Calculations on MgCdBr4 (space group R-3m) with r²SCAN+rVV10 yield a m* of holes parallel to the (001) plane of 2.3 m_0 and a m_h* (∥ c) of 27 m_0.

Calculations on Mg2SbH (space group P21/m) with DFT-r2SCAN yield a hole eff. mass (b direction) of 0.15 m_0, a m_h at 5° to [001] of 0.70 m_0 and a m_h at 5° to the (100) plane normal of 11 m_0.

Calculations on Ba2MnPdO6 (space group R-3m, no. 166) with r²SCAN+U yield a m* of holes parallel to the (001) plane of 14 m_0 and a m_h* (∥ c) of 31 m_0.

Calculations on Rb3Tl2Cl3F2 (space group I4/mmm) with r²SCAN+rVV10 yield a m* of holes parallel to the (001) plane of 3.3 m_0 and a m_h* (∥ c) of 6.3 m_0.

With r²SCAN+rVV10, we obtain for Cs2TlInI4 (space group P2/m, no. 10) a m_h at 5° to [100] of 1.9 m_0, a hole eff. mass (b direction) of 2.4 m_0 and a hole effective mass m_h* at 5° from the (001) normal of 3.8 m_0.

Calculations on Sr2Pb2CuFeO6 (space group Pmc21, no. 26) with r²SCAN+U yield a m_h* (∥ c) of 0.41 m_0 and a hole eff. mass (b direction) of 0.54 m_0.

With r²SCAN+rVV10, we obtain for HgZn2Te3 (space group Cc, no. 9) a hole effective mass m_h* at 7° to the [101] axis of 0.41 m_0, a hole effective mass m_h* at 7° to the [10−1] axis of 0.50 m_0 and a hole eff. mass (b direction) of 0.66 m_0.

With r²SCAN+rVV10, we obtain for Cs2TlAs (space group Amm2, no. 38) a hole effective mass along the a axis of 1.8 m_0, a hole eff. mass (b direction) of 2.5 m_0 and a m_h* (∥ c) of 3.2 m_0.

Calculations on C6H6N4O2 (space group P-1, no. 2) with r²SCAN+rVV10 yield a hole effective mass m_h* at 9° to the [110] axis of 3.1 m_0 and a hole effective mass m_h* at 19° to the [1−11] axis of 14 m_0.

Calculations on C28H24HgN2O2S2 (space group P-1) with r²SCAN+rVV10 yield a m_h at 4° to [100] of 4.9 m_0 and an effective hole mass along a direction 8 degrees from the crystallographic b axis of 14 m_0.

Calculations on C16H15BrN2O2 (space group Cc) with r²SCAN+rVV10 yield a m_h at 10° to [100] of 1.0 m_0 and a hole effective mass m_h* at 10° from the (001) normal of 5.0 m_0.

Calculations on Cs2TlVI6 (space group C2/m) with r²SCAN+U+rVV10 yield a hole effective mass along a* of 3.7 m_0, a hole eff. mass (b direction) of 4.1 m_0 and a m_h* (∥ c) of 7.5 m_0.

Calculations on Zn2InTaN4 (space group Pmn21, no. 31) with DFT-r2SCAN yield a hole effective mass along the a axis of 1.4 m_0, a hole eff. mass (b direction) of 1.5 m_0 and a m_h* (∥ c) of 1.8 m_0.

With r²SCAN+U, we obtain for FePaV2O6 (space group P1, no. 1) a m_h at 21° to the (100) plane normal of 7.5 m_0 and a hole effective mass m_h* at 7° to the [011] axis of 38 m_0.

Calculations on CaTi2IrO8 (space group Cmmm, no. 65) with DFT-r2SCAN yield a hole eff. mass (b direction) of 0.56 m_0, a hole effective mass along the a axis of 0.62 m_0 and a m_h* (∥ c) of 27 m_0.

With r²SCAN+rVV10, we obtain for CuCd2GaTe4 (space group I-42m, no. 121) a m* of holes parallel to the (001) plane of 0.62 m_0 and a m_h* (∥ c) of 0.62 m_0.

Calculations on C4H6HgN8S2 (space group P21/c, no. 14) with r²SCAN+rVV10 yield a m_h* (∥ c) of 0.88 m_0 and a hole eff. mass (b direction) of 8.2 m_0.

With r²SCAN+rVV10, we obtain for NpF5 (space group C2/c) a m_h* (∥ c) of 5.3 m_0 and a hole eff. mass (b direction) of 43 m_0.

Calculations on NaBiMgBr6 (space group P-31c) with r²SCAN+rVV10 yield a m* of holes parallel to the (001) plane of 2.3 m_0 and a m_h* (∥ c) of 6.0 m_0.

Calculations on Ba3Fe2O5Te (space group P4/mmm) with DFT-r2SCAN yield a m* of holes parallel to the (001) plane of 0.49 m_0.

With r²SCAN+rVV10, we obtain for K3InBr4 (space group I4/mmm, no. 139) a m* of holes parallel to the (001) plane of 0.29 m_0 and a m_h* (∥ c) of 36 m_0.

With DFT-r2SCAN, we obtain for KAgCr2O7 (space group Pnma, no. 62) a hole eff. mass (b direction) of 0.52 m_0 and a hole effective mass along the a axis of 15 m_0.

With DFT-r2SCAN, we obtain for Hf2ZrNi4Bi4 (space group I-42m, no. 121) a m* of holes parallel to the (001) plane of 0.43 m_0 and a m_h* (∥ c) of 13 m_0.

With r²SCAN+U, we obtain for Ag2FeScO4 (space group P-3m1) a m* of holes parallel to the (001) plane of 2.0 m_0 and a m_h* (∥ c) of 7.3 m_0.

With r²SCAN+rVV10, we obtain for MnSn4Se5 (space group I4) a m* of holes parallel to the (001) plane of 0.29 m_0 and a m_h* (∥ c) of 0.24 m_0.

Calculations on Sr2Cu2ZnO2Se2 (space group I4/mmm, no. 139) with DFT-r2SCAN yield a m* of holes parallel to the (001) plane of 0.71 m_0 and a m_h* (∥ c) of 33 m_0.

With r²SCAN+rVV10, we obtain for C5H11NO2 (space group Pnma, no. 62) a hole effective mass along the a axis of 20 m_0, a m_h* (∥ c) of 22 m_0 and a hole eff. mass (b direction) of 48 m_0.

With r²SCAN+rVV10, we obtain for C11H8Br2 (space group P-1, no. 2) a hole effective mass m_h* at 5° to the [1−10] axis of 1.7 m_0, a hole effective mass m_h* at 2° to the [11−1] axis of 2.4 m_0 and a hole effective mass m_h* at 13° to the [111] axis of 3.0 m_0.

With DFT-r2SCAN, we obtain for Tl2PdF4 (space group I4/mmm, no. 139) a m* of holes parallel to the (001) plane of 2.5 m_0 and a m_h* (∥ c) of 5.8 m_0.

Calculations on C10H10F2N2O4 (space group P21) with r²SCAN+rVV10 yield a hole eff. mass (b direction) of 12 m_0.

Calculations on Rb3InS3 (space group C2/m, no. 12) with r²SCAN+rVV10 yield a hole effective mass m_h* at 9° to the [101] axis of 3.7 m_0, a hole eff. mass (b direction) of 8.3 m_0 and a hole effective mass m_h* at 16° to the [10−1] axis of 21 m_0.

Calculations on KHF (space group C2/m, no. 12) with r²SCAN+rVV10 yield a m_h at 13° to [001] of 5.5 m_0, a hole eff. mass (b direction) of 6.3 m_0 and a m_h at 13° to the (100) plane normal of 14 m_0.